Computed values

When a Hf atom (bonded to 7 O at 2.04 to 2.33 Å; 3.3 Å from the defect's centre; 0.2 Å into the amorphous HfO2 from the interface) at interstitial O (charge 0; 2.2 Å into the amorphous SiO2 from the interface) in a stack of amorphous HfO2 on an amorphous SiO2 substrate is calculated with HSE06 ΔSCF (remark: atoms' shifts narrowly missed their lab check; one small model of the interface; the frozen core made Hf's shifts 21% too large in test molecules), the Hf 4f core-electron binding energy shift (ΔCEBE), zeroed at the interior average of the amorphous HfO2 film without the defect is 0.87 eV.